{"compound": "Ti2GeN", "space_group": "P63/mmc", "method": "MS-PBEl", "density of states within about 0.2 eV of the Fermi level [states/eV per atom]": 0.475}
{"compound": "RuN2", "space_group": "Pnnm", "method": "LDA (VWN)", "density of states within about 0.2 eV of the Fermi level [states/eV per atom]": 0.429}
{"compound": "tetragonal CaAg3Ge", "space_group": "P4mm", "system": "on the lattice of CaPd3Ge", "method": "r2SCAN meta-GGA", "density of states within about 0.2 eV of the Fermi level [states/eV per atom]": 0.427, "Drude plasma energy (mean over directions) [eV]": 5.586, "Drude plasma energy (in the basal plane) [eV]": 5.524, "Drude plasma energy (along c) [eV]": 5.709, "resistivity times mean free path, ρλ (mean over directions) [10⁻¹⁶ Ω m²]": 12.34, "resistivity times mean free path, ρλ (in the basal plane) [10⁻¹⁶ Ω m²]": 12.63}
{"compound": "tetragonal NbZn6Sn", "space_group": "P4/mmm", "system": "on the lattice of NbPd6Sn", "method": "HSEsol+SOC", "density of states within about 0.2 eV of the Fermi level [states/eV per atom]": 0.300}
{"compound": "hexagonal Hf6NiGe2", "space_group": "P-62m", "system": "+1% uniaxial strain along [0001], other dimensions held", "method": "r2SCAN meta-GGA", "density of states within about 0.2 eV of the Fermi level [states/eV per atom]": 0.840, "energy relative to the unstrained cell [meV/atom]": 1.050, "uniaxial stress, positive in tension [GPa]": 1.631}
{"compound": "tetragonal YNiLiSi2", "space_group": "I-4m2", "method": "r2SCAN meta-GGA", "density of states within about 0.2 eV of the Fermi level [states/eV per atom]": 0.396}
{"compound": "rhombohedral YGaH6", "space_group": "R-3m", "system": "on the lattice of YRhH6", "method": "r2SCAN meta-GGA", "density of states within about 0.2 eV of the Fermi level [states/eV per atom]": 0.066}
{"compound": "BaZrCu", "space_group": "P4/nmm", "method": "mBEEF", "density of states within about 0.2 eV of the Fermi level [states/eV per atom]": 1.154}
{"compound": "CsCl-type FeV", "system": "-1% biaxial strain in the (001) plane", "method": "HLE17", "remark": "doubtful", "density of states within about 0.2 eV of the Fermi level [states/eV per atom]": 1.101, "mean Fermi velocity [10⁵ m/s]": 3.896, "largest spin moment on one atom [μB]": 2.502, "lab value": "unstrained FeV (CsCl type, ordered, Pm-3m): ordered moment 1.14 μB (for Fe, approximate, derived from sublattice moments of 80% ordered sample)"}
{"compound": "tetragonal MoRu3Al2", "space_group": "P4/mmm", "system": "on the lattice of MoRu3Si2", "method": "rSCAN", "density of states within about 0.2 eV of the Fermi level [states/eV per atom]": 0.623}
{"compound": "CdAlF6", "space_group": "R-3m", "system": "on the lattice of CdTlF6", "method": "r2SCAN meta-GGA", "density of states within about 0.2 eV of the Fermi level [states/eV per atom]": 1.782}
{"compound": "TaNb5C3", "space_group": "R3", "method": "rSCAN", "density of states within about 0.2 eV of the Fermi level [states/eV per atom]": 0.279}
{"compound": "CaYPt2", "space_group": "Fm-3m", "method": "rMS-RPBEl", "density of states within about 0.2 eV of the Fermi level [states/eV per atom]": 0.425, "mean Fermi velocity [10⁵ m/s]": 8.362}
{"compound": "NiCu4", "space_group": "I4/m", "system": "on the lattice of PdCu4", "method": "HSE06 hybrid DFT", "density of states within about 0.2 eV of the Fermi level [states/eV per atom]": 0.305}
{"compound": "monoclinic Mg2ScPd2", "space_group": "C2/m", "method": "WC", "density of states within about 0.2 eV of the Fermi level [states/eV per atom]": 0.484}
{"compound": "rhombohedral TaWTi2C4", "space_group": "R3m", "method": "AM05", "density of states within about 0.2 eV of the Fermi level [states/eV per atom]": 0.349}
{"compound": "delta-AuSn", "space_group": "P63/mmc", "system": "+1% uniaxial strain along [1-100]", "method": "r²SCAN+D3(BJ)", "density of states within about 0.2 eV of the Fermi level [states/eV per atom]": 0.319, "mean Fermi velocity [10⁵ m/s]": 11.98}
{"compound": "trigonal Cu2In2Sn", "space_group": "P-3m1", "system": "on the lattice of Rh2In2Sn", "method": "HSE06 hybrid DFT", "density of states within about 0.2 eV of the Fermi level [states/eV per atom]": 0.280}
{"compound": "rhombohedral BaLaTe2", "space_group": "R-3m", "system": "+1% biaxial strain in the (0001) plane", "method": "vdW-DF-cx", "density of states within about 0.2 eV of the Fermi level [states/eV per atom]": 0.495, "mean Fermi velocity [10⁵ m/s]": 5.323, "energy relative to the unstrained cell [meV/atom]": 1.171, "mean in-plane stress, positive in tension [GPa]": 0.473}
{"compound": "cubic MgZrNi4", "space_group": "F-43m", "method": "LAK", "density of states within about 0.2 eV of the Fermi level [states/eV per atom]": 0.586}
{"compound": "trigonal BaLa2O3", "space_group": "P-3m1", "method": "HSEsol+SOC", "density of states within about 0.2 eV of the Fermi level [states/eV per atom]": 0.249}
{"compound": "cubic ZrSnNi4", "space_group": "F-43m", "system": "at 2.5 GPa", "method": "DFT-LDA", "density of states within about 0.2 eV of the Fermi level [states/eV per atom]": 0.971}
{"compound": "orthorhombic FeP", "space_group": "Cmcm", "method": "DFT (PBEsol)", "density of states within about 0.2 eV of the Fermi level [states/eV per atom]": 0.655, "mean Fermi velocity [10⁵ m/s]": 3.511}
{"compound": "rhombohedral CoGaF6", "space_group": "R-3", "method": "SCAN+rVV10", "density of states within about 0.2 eV of the Fermi level [states/eV per atom]": 0.646, "spin polarisation near the Fermi level [%]": -100, "largest spin moment on one atom [μB]": 3.248}